Computed values

[DFT (r2SCAN)] CsCl-type ScMg: states at the Fermi level per eV per atom of its element (Sc 3d) = 1.59
[DFT (r2SCAN)] Au4Sn2GeBi (I4/mmm): states at the Fermi level per eV per atom of its element (Au 5d) = 0.10, states at the Fermi level per eV per atom of its element (Sn 5s) = 0.081, states at the Fermi level per eV per atom of its element (Sn 5p) = 0.59, states at the Fermi level per eV per atom of its element (Ge 4s) = 0.049, states at the Fermi level per eV per atom of its element (Ge 4p) = 0.68, states at the Fermi level per eV per atom of its element (Bi 6s) = 0.033
[DFT (r2SCAN)] Cu6Ga2Al (C2/m): states at the Fermi level per eV per atom of its element (Cu 3d) = 0.077, states at the Fermi level per eV per atom of its element (Ga 4s) = 0.068, states at the Fermi level per eV per atom of its element (Ga 4p) = 0.33, states at the Fermi level per eV per atom of its element (Al 3p) = 0.23
[DFT (r2SCAN)] trigonal Mg7Au2Ga (P3m1): states at the Fermi level per eV per atom of its element (Au 5d) = 0.030, states at the Fermi level per eV per atom of its element (Ga 4s) = 0.035, states at the Fermi level per eV per atom of its element (Ga 4p) = 0.60
[DFT (r2SCAN)] AgGa5 (Cmmm): states at the Fermi level per eV per atom of its element (Ag 4d) = 0.065, states at the Fermi level per eV per atom of its element (Ga 4s) = 0.12, states at the Fermi level per eV per atom of its element (Ga 4p) = 0.26
[DFT (r2SCAN)] hexagonal Y3Ir2AuZn3 (P-62m): states at the Fermi level per eV per atom of its element (Y 4d) = 0.71, states at the Fermi level per eV per atom of its element (Ir 5d) = 0.30, states at the Fermi level per eV per atom of its element (Au 5d) = 0.048, states at the Fermi level per eV per atom of its element (Zn 3d) = 0.005
[r²SCAN+rVV10] Ca6RhBi2 (P-62m): states at the Fermi level per eV per atom of its element (Ca 3d) = 0.19, states at the Fermi level per eV per atom of its element (Rh 4d) = 0.056, states at the Fermi level per eV per atom of its element (Bi 6s) = 0.014, states at the Fermi level per eV per atom of its element (Bi 6p) = 0.11
[DFT (r2SCAN)] cubic La2ZnSi (Fm-3m): states at the Fermi level per eV per atom of its element (La 5d) = 0.68, states at the Fermi level per eV per atom of its element (La 4f) = 0.13, states at the Fermi level per eV per atom of its element (Zn 3d) = 0.004, states at the Fermi level per eV per atom of its element (Si 3p) = 0.19